Simulation summary

We ran rev-vdW-DF2 on an atom of hydrogen bound to the aluminum-terminated (100) face of RuAl already covered with 5.6 chlorine atoms per square nanometer (supercell area of 1.07 nm²) (remark: the search may have missed a lower arrangement of the layer) and found that its shortest bond from adsorbate H to surface Ru is 1.65 Å.